Simulation summary

At the rev-vdW-DF2 level, an ordered monolayer of the phosphonic acid C4H11O3P (R-PO(OH)2 → RPO3* + H2, R = butyl) on bare Co(0001) (3.17 molecules per nm², 1 per cell) (remark: not checked against measurements; uncertain by about 0.2 μB) shows a coating-induced spin moment change of the ferromagnetic slab of 0.3 μB per molecule.